Simulation summary

r²SCAN+rVV10 run on RhSiSe3Cl (C2/m) finished: enthalpy of formation = -0.72 eV per atom
r2SCAN run on Rh2Si3Bi (P21/m) finished: volume per atom = 17.4 Å^3/atom